Calculations on the gas-phase release of a singly charged hydrogen cation from RhH(CO)⁺ to form Rh(CO) with ωB97M-V//ωB97X-D3(BJ) (remark: not checked against measurements; unsure, as CCSD(T) disagrees) yield a ΔE of dissociation at 0 K of 8.11 eV.
Calculations on the gas-phase dissociation GeMe3(CH2tBu)⁺ → GeMe3⁺ + CH2tBu with ωB97M-V//ωB97X-D3(BJ) (remark: not checked against measurements) yield a ΔE of dissociation at 0 K of 1.12 eV.
Calculations on the gas-phase dissociation PCl2(NCO)⁺ → PCl2 + NCO⁺ with ωB97M-V//ωB97X-D3(BJ) (remark: not checked against measurements) yield a ΔE of dissociation at 0 K of 5.73 eV.
With ωB97M-V//ωB97X-D3(BJ), we obtain for the gas-phase release of a singly charged oxygen cation from WOI₂⁺ to form WI₂ (remark: not checked against measurements) a ΔE of dissociation at 0 K of 12.93 eV.
Calculations on the gas-phase dissociation ZnEt(NH2)⁺ → Zn(NH2) + C2H5⁺ with ωB97M-V//ωB97X-D3(BJ) (remark: not checked against measurements) yield a ΔE of dissociation at 0 K of 2.37 eV.
Calculations on the gas-phase dissociation ZrCl3(NHMe)⁻ → ZrCl3⁻ + NHMe with ωB97M-V//ωB97X-D3(BJ) (remark: not checked against measurements; a ground state's spin is unsure) yield a ΔE of dissociation at 0 K of 3.65 eV.
Calculations on the gas-phase dissociation IrCp(NH3)⁺ → Ir(NH3)⁺ + Cp with ωB97M-V//ωB97X-D3(BJ) (remark: not checked against measurements) yield a ΔE of dissociation at 0 K of 4.59 eV.
Calculations on the gas-phase dissociation Ga(dmae)⁺ → Ga + dmae⁺ (rearranged) (dmae: 2-dimethylaminoethoxo) with ωB97M-V//ωB97X-D3(BJ) (remark: not checked against measurements) yield a ΔE of dissociation at 0 K of 1.64 eV.
Calculations on the gas-phase dissociation ZrCl2(OEt)⁺ → ZrCl2⁺ + OEt with ωB97M-V//ωB97X-D3(BJ) (remark: not checked against measurements; a structure keeps a stray imaginary mode) yield a ΔE of dissociation at 0 K of 5.35 eV.
With ωB97M-V//ωB97X-D3(BJ), we obtain for the gas-phase dissociation TiCl4(CO)⁺ → TiCl3(CO) + Cl⁺ (remark: not checked against measurements) a ΔE of dissociation at 0 K of 5.64 eV.
Calculations on loss of CO from gas-phase IrBr(CO)₂⁺ to form IrBr(CO)⁺ with ωB97M-V//ωB97X-D3(BJ) (remark: not checked against measurements) yield a ΔE of dissociation at 0 K of 2.14 eV.
Calculations on the gas-phase dissociation AlEtCl2⁺ → AlEtCl⁺ + Cl with ωB97M-V//ωB97X-D3(BJ) (remark: not checked against measurements) yield a ΔE of dissociation at 0 K of 2.37 eV.
With ωB97M-V//ωB97X-D3(BJ), we obtain for the gas-phase dissociation CuCp(CO)⁻ → Cu(CO)⁻ (as loosely held pieces) + Cp (remark: not checked against measurements; a ground state's spin is unsure; the ion is at best metastable) a ΔE of dissociation at 0 K of 2.85 eV.
With ωB97M-V//ωB97X-D3(BJ), we obtain for the gas-phase dissociation VO(OMe)3⁻ → V(OMe)3⁻ + O (remark: not checked against measurements) a ΔE of dissociation at 0 K of 6.62 eV.
With ωB97M-V//ωB97X-D3(BJ), we obtain for the gas-phase dissociation AlH2(iPr)⁻ → AlH(iPr) + H⁻ (remark: not checked against measurements) a ΔE of dissociation at 0 K of 3.05 eV.
With ωB97M-V//ωB97X-D3(BJ), we obtain for removal of one neutral hydrogen atom from SiHBr₂⁺ in vacuum to leave SiBr₂⁺ (remark: not checked against measurements) a ΔE of dissociation at 0 K of 3.61 eV.